Computed values

CePdBi (P6_3/mmc, no. 194), (10-12) surface
functional: r2SCAN+rVV10
work function: 3.6 eV